At the r²SCAN ΔSCF on r²SCAN+rVV10 geometries level, a C atom (in a molecule with no bond to the surface; bonded to 3 H and C; one of 6 alike) of intact adsorbed SiH2(NHtBu)2 on amorphous SiO2 with 4.1 OH per nm² (coverage 0.69 per nm²) (remark: not checked against measurements; one small patch, and a learned potential made the glass; the surface is metastable, as it has a lower form) shows a core-level C 1s binding-energy shift (relative to C bonded to 3 H and C in gaseous SiH2(NHtBu)2) of -0.34 eV, an initial-state part of the C 1s shift (relative to C bonded to 3 H and C in gaseous SiH2(NHtBu)2) of 0.23 eV and a final-state (screening) part of the C 1s shift (relative to C bonded to 3 H and C in gaseous SiH2(NHtBu)2) of -0.57 eV.
At the PBEsol ΔSCF on r²SCAN+rVV10 geometries level, a C atom (bonded to H and 2 C; one of 3 alike) of intact adsorbed benzene on clean (0001) surface of ruthenium (surface concentration Γ = 0.99 nm⁻²) (remark: not checked against measurements) shows a core-level C 1s binding-energy shift (relative to C bonded to H and 2 C in gaseous C6H6, after adding the adsorbate-free surface's work function) of -0.63 eV.